[r2SCAN+D3(BJ)] trigonal ordered ReS₁.₂₅Se₀.₅Te₀.₂₅ [P3m1]: theoretical electronic band gap = 0.0 eV
[GGA-PBEsol] cubic Be₃HgS₄ (beryllium mercury sulfide) [P-43m]: static dielectric constant κ = 10
[GGA-PBEsol] trigonal ordered TaSb₀.₅As₀.₂₅P₀.₂₅ [P-3m1]: E_f = -0.2 eV/atom
[GAM] IrCu8 [I4/mmm]: volume = 13 A^3/atom